First-principles data

| crystal | space group | system | method | remark | result |
|---|---|---|---|---|---|
| Cs3 Na1 S6 Th2 | C2/m, #12 | - | r2SCAN+SOC | - | SOC-induced valence-band spin splitting 0.00 meV; VB spin-splitting coefficient α 0.00 eV Å; conduction-band spin splitting 0.00 meV; conduction-band spin-splitting coefficient α 0.00 eV Å |
| Au1 Fr5 H4 | Immm, #71 | - | r2SCAN+rVV10 | - | electron effective mass along the a axis 0.28 m₀; electron effective mass along b 0.50 m₀; effective mass of electrons along the crystallographic c axis 3.3 m₀ |
| Ca1 La2 O6 Pd1 | P2₁/c, #14 | - | r²SCAN | - | La 5d orbital occupancy per atom 1.2; mean energy of the filled lanthanum 5d states measured from the valence band edge -2.47 eV; La 4f orbital occupancy per atom 0.2; mean energy of the filled lanthanum 4f states measured from the valence band edge -1.61 eV; Pd 4d orbital occupancy per atom 7.8; mean energy of the filled palladium 4d states measured from the valence band edge -3.46 eV |
| EuYRh2B2N2 | P4mm | 151Eu Mössbauer spectrum | r²SCAN | - | Eu Mössbauer isomer shift with respect to EuF₃ -5.8 mm/s |
| Ga2 Ir1 Pt1 Sr1 | P4/nmm, #129 | - | r²SCAN | - | L* value 80; color coordinate a* 3; yellowness (b*) 3; C* 4 |
| Co3O5F | P2/m | - | r2SCAN+U | - | magnetic moment per atom 0.22 μB/atom |
| Ga1 O4 Pt1 | I4₁md, #109 | - | r²SCAN | - | fractional change in magnetic moment per fractional change in volume 0.11; bulk modulus −V(∂P/∂V) 232 GPa |
| Na1 Nd1 P2 S6 | P-1, #2 | - | HSE06 | 4f levels left out | theoretical Eg^dir 3.58 eV |
| Ca3 Eu1 Pt2 Si6 | P6/mmm, #191 | - | r²SCAN | - | dNN(Si–Si) 2.36 Å; minimum platinum–silicon bond distance d_min 2.37 Å; minimum europium–silicon bond distance d_min 3.18 Å; minimum calcium–platinum bond distance d_min 3.19 Å |
| Ru1 Ta2 Ti1 | I4/mmm, #139 | 99Ru Mössbauer resonance | r²SCAN | - | δIS (Ru, rel. to Ru metal) -0.01 mm/s; quadrupole coupling eQV_zz at the Ru site -0.34 mm/s; ruthenium electric field gradient (Vzz) -4.43 ×10²¹ V/m²; Ru quadrupolar asymmetry parameter ηQ 0.00 |
| Zr2VAgN | P4/mmm | - | r²SCAN | - | imaginary part of the interband dielectric function at 0.5 eV 18; imaginary part of the interband dielectric function at 0.75 eV 37; imaginary part of the interband dielectric function at 1 eV 29; imaginary part of the interband dielectric function at 1.25 eV 20; imaginary part of the interband dielectric function at 1.5 eV 19; imaginary part of the interband dielectric function at 2 eV 21 |
| Hf1 Np2 S6 Tl2 | C2/m, #12 | - | r2SCAN+rVV10 | - | energy above hull (E_hull) 51 meV atom⁻¹; energy of cohesion 5.17 eV/atom; ρ 6.89 g/cm3; ΔEf with SOC -1.499 eV/atom |